Computed values

| formula | theory | remark | result |
|---|---|---|---|
| amorphous As-Se-Te (40 at.% Se and 12 at.% Te, balance As) | r2SCAN+rVV10 | a learned potential made the glass | gravimetric density 4.675 g/cm^3; modulus of elasticity 16.4 GPa; mean coordination number (MCN) 2.49; bond length averaged over all bonds 2.482 Å; formation energy 0.0201 eV/atom |
| amorphous Se-Ge-Sb (40 at.% Ge and 17 at.% Sb, balance Se) | r2SCAN+D3 | a learned potential made the glass | formation energy -0.0711 eV/atom |
| amorphous tantalum hafnium strontium scandium oxide (Ta₀.₆₆Hf₀.₁₈Sr₀.₁₁Sc₀.₀₅O₂.₁₉₅) | r2SCAN with HSE06's shift | a learned potential made the glass | computed optical band gap Eg from the Tauc plot 4.81 eV; n (λ = 633 nm) 2.046 |
| amorphous hafnium zirconium aluminum scandium oxide (Hf₀.₅₈Zr₀.₂₅Al₀.₁₂Sc₀.₀₅O₁.₉₁₅) | r2SCAN+rVV10 | a learned potential made the glass | gravimetric density 7.592 g/cm^3; modulus of elasticity 137 GPa; average cation coordination 6.15; bond length averaged over all bonds 2.084 Å; formation energy -3.65 eV/atom |
| amorphous Te-Ge-As (34 at.% Ge and 26 at.% As, balance Te) | hybrid DFT (HSE06) | a learned potential made the glass | computed Eg excluding tail states 1.33 eV |
| amorphous InSe₄ | r2SCAN+rVV10 | a learned potential made the glass | gravimetric density 4.876 g/cm^3; modulus of elasticity 20.3 GPa; bond length averaged over all bonds 2.579 Å; formation energy -0.220 eV/atom |
| amorphous silicon barium sodium oxide (Si₀.₆₅Ba₀.₂₃Na₀.₁₂O₁.₅₉) | DFT (r2SCAN) | a learned potential made the glass | low-frequency dielectric constant 7.41 |
| amorphous Ge-Se-S-Te (22 at.% Se, 18 at.% S and 11 at.% Te, balance Ge) | DFT (r2SCAN) | a learned potential made the glass | low-frequency dielectric constant 19.9 |
| amorphous Te-Sb-In (20 at.% Sb and 5 at.% In, balance Te) | r2SCAN+rVV10 | a learned potential made the glass | gravimetric density 5.867 g/cm^3; modulus of elasticity 22.3 GPa; mean coordination number (MCN) 2.69; bond length averaged over all bonds 2.894 Å; formation energy 0.00244 eV/atom |
| amorphous Te-S-Si (32 at.% S and 11 at.% Si, balance Te) | DFT (r2SCAN) | a learned potential made the glass | low-frequency dielectric constant 24.1 |
| amorphous Mg50Si50 oxide | hybrid DFT (HSE06) | a learned potential made the glass | computed bandgap energy with band tails included 5.42 eV |
| amorphous Ti45Ta38Ba17 oxide | r2SCAN+rVV10 | a learned potential made the glass | gravimetric density 5.849 g/cm^3; modulus of elasticity 78.8 GPa; average cation coordination 6.12; bond length averaged over all bonds 2.163 Å; formation energy -3.23 eV/atom |